β-Si3N4(0001) with 6.0 OH and 6.0 NH per nm², carrying the product of Mo(CO)6 → Mo(CO)5* + CO, reaction Mo(CO)5* + H2 → Mo(CO)4(H2)* + CO, supercell area 1.50 nm², p_gas = 10 Pa
functional: transition-state theory on r2SCAN+rVV10
remark: not checked against measurements; the ligand could probably leave far faster unaided; the slab has a lower form
log10 of the pre-exponential factor for the reaction from the adsorbed state in s⁻¹ at 250 °C: 14.7
log10 k_fwd (k_fwd in s⁻¹, adsorbed reactant) at 250 °C: 2.7

Cu adatom on Cu(100), 1.5% biaxial compression
functional: r2SCAN+rVV10
shortest distance to an Cu atom at the transition state of the lowest-barrier hop: 2.28 angstrom
vertical distance above the clean surface's outermost atom at the saddle of the minimum-barrier hop: 1.85 angstrom
net Bader charge at the saddle point of the lowest-energy hopping path: 0.01 e
absolute Hirshfeld spin moment of the adatom at the saddle point of the easiest hop: 0.00 μ_B

AlN(10-10), with one OH on each top Al and one H on each top N, C atom (in C6H18HfN3; bonded to 3 H and N; one of 6 alike) of the adsorbed product of the step O-H* + Hf(NMe2)4 → O-Hf(NMe2)3* + HNMe2, coverage 1.08 per nm²
functional: PBEsol ΔSCF on r2SCAN+rVV10 geometries
remark: its lab check passed, but had no case like this; the surface is metastable, as it has a lower form; the product may have lower forms
C 1s core-level binding energy (CLBE, from the surface's pre-adsorption vacuum level, aligned to one measured peak): 289.75 eV

GaN in the flat-layer P6_3/mmc-type hexagonal structure (planarity imposed), 16.7% of cation sites occupied by B, film constrained in plane to the (0001) net of the wurtzite phase, equibiaxial strain -2%, alloy modeled by one Ga40B8N48 SQS
functional: r2SCAN+rVV10
average QTAIM atomic charge of Ga: 1.67 e
average QTAIM atomic charge of B: 2.29 e
average QTAIM atomic charge of N: -1.77 e